{"compound": "perovskite thulium cobaltite", "system": "at 600 K", "method": "r2SCAN+U", "lattice contribution to the thermal conductivity [W/mK]": 5.0, "isotopically pure lattice thermal conductivity [W/mK]": 5.0, "phonon thermal conductivity for a grain size of 100 nm [W/mK]": 3.7, "lattice component of thermal diffusivity [mm²/s]": 1.3, "ρc_v [MJ/(m³ K)]": 3.83, "heat-capacity-weighted relative anharmonic linewidth (% of phonon frequency)": 2.9}
{"compound": "InScS3", "space_group": "P2_1/m, #11", "system": "at 300 K", "method": "r2SCAN+rVV10", "lattice contribution to the thermal conductivity parallel to a [W/mK]": 1.7, "phonon thermal conductivity along b [W/mK]": 3.2, "κ_L,c [W/mK]": 0.89}
{"compound": "Ti5Al2C3", "space_group": "R-3m", "system": "at 600 K", "method": "DFT (r2SCAN)", "remark": "metallic, and in good metals electrons carry most of the heat; by r2SCAN, their part is 46 W/(m K) at 300 K; the lattice part leaves out scattering by electrons, so may be too high", "lattice contribution to the thermal conductivity [W/mK]": 12, "isotopically pure lattice thermal conductivity [W/mK]": 13, "phonon thermal conductivity for a grain size of 100 nm [W/mK]": 9.4, "lattice component of thermal diffusivity [mm²/s]": 4.2, "ρc_v [MJ/(m³ K)]": 2.91, "heat-capacity-weighted relative anharmonic linewidth (% of phonon frequency)": 1.2}
{"compound": "indium(III) nitride (InN)", "space_group": "F-43m, #216", "system": "at 600 K", "method": "DFT (r2SCAN)", "lattice contribution to the thermal conductivity [W/mK]": 50, "isotopically pure lattice thermal conductivity [W/mK]": 50, "phonon thermal conductivity for a grain size of 100 nm [W/mK]": 24, "lattice component of thermal diffusivity [mm²/s]": 20, "ρc_v [MJ/(m³ K)]": 2.47, "heat-capacity-weighted relative anharmonic linewidth (% of phonon frequency)": 0.58}
{"compound": "LaInAs2O8", "space_group": "I-4, #82", "system": "at 300 K", "method": "DFT (r2SCAN)", "lattice contribution to the thermal conductivity [W/mK]": 1.9, "isotopically pure lattice thermal conductivity [W/mK]": 1.9, "phonon thermal conductivity for a grain size of 100 nm [W/mK]": 1.7, "lattice component of thermal diffusivity [mm²/s]": 0.76, "ρc_v [MJ/(m³ K)]": 2.54, "heat-capacity-weighted relative anharmonic linewidth (% of phonon frequency)": 2.9}
{"compound": "CoSnF6", "space_group": "R-3", "system": "at 300 K", "method": "r2SCAN+U", "lattice contribution to the thermal conductivity [W/mK]": 5.5, "isotopically pure lattice thermal conductivity [W/mK]": 5.5, "phonon thermal conductivity for a grain size of 100 nm [W/mK]": 4.3, "lattice component of thermal diffusivity [mm²/s]": 2.1, "ρc_v [MJ/(m³ K)]": 2.58, "heat-capacity-weighted relative anharmonic linewidth (% of phonon frequency)": 3.1}
{"compound": "InGa7N8", "space_group": "Cm", "system": "at 600 K", "method": "DFT (r2SCAN)", "lattice contribution to the thermal conductivity parallel to a [W/mK]": 38, "phonon thermal conductivity along b [W/mK]": 42, "κ_L,c [W/mK]": 39}
{"compound": "SrTiTeO6", "space_group": "P-31c", "system": "at 600 K", "method": "DFT (r2SCAN)", "lattice contribution to the thermal conductivity [W/mK]": 3.0, "isotopically pure lattice thermal conductivity [W/mK]": 3.0, "phonon thermal conductivity for a grain size of 100 nm [W/mK]": 2.5, "lattice component of thermal diffusivity [mm²/s]": 1.1, "ρc_v [MJ/(m³ K)]": 2.73, "heat-capacity-weighted relative anharmonic linewidth (% of phonon frequency)": 3.9}
{"compound": "CuVP2O8", "space_group": "P2_1/m, #11", "system": "at 600 K", "method": "DFT (r2SCAN)", "lattice contribution to the thermal conductivity [W/mK]": 3.3, "isotopically pure lattice thermal conductivity [W/mK]": 3.3, "phonon thermal conductivity for a grain size of 100 nm [W/mK]": 2.7, "lattice component of thermal diffusivity [mm²/s]": 1.0, "ρc_v [MJ/(m³ K)]": 3.19, "heat-capacity-weighted relative anharmonic linewidth (% of phonon frequency)": 3.8}
{"compound": "Bi2RuNiZr2", "space_group": "I-42d, #122", "system": "at 600 K", "method": "DFT (r2SCAN)", "lattice contribution to the thermal conductivity [W/mK]": 4.9, "isotopically pure lattice thermal conductivity [W/mK]": 4.9, "phonon thermal conductivity for a grain size of 100 nm [W/mK]": 3.5, "lattice component of thermal diffusivity [mm²/s]": 2.5, "ρc_v [MJ/(m³ K)]": 1.94, "heat-capacity-weighted relative anharmonic linewidth (% of phonon frequency)": 1.3}
{"compound": "Cr4GaNiSe8", "space_group": "F-43m, #216", "system": "at 600 K", "method": "DFT (r2SCAN)", "lattice contribution to the thermal conductivity [W/mK]": 4.8, "isotopically pure lattice thermal conductivity [W/mK]": 4.9, "phonon thermal conductivity for a grain size of 100 nm [W/mK]": 3.1, "lattice component of thermal diffusivity [mm²/s]": 2.4, "ρc_v [MJ/(m³ K)]": 2.00, "heat-capacity-weighted relative anharmonic linewidth (% of phonon frequency)": 1.5}
{"compound": "AlFeY2O6", "space_group": "P2_1/c, #14", "system": "at 600 K", "method": "r2SCAN+U", "lattice contribution to the thermal conductivity parallel to a [W/mK]": 3.9, "phonon thermal conductivity along b [W/mK]": 3.5, "κ_L,c [W/mK]": 4.0}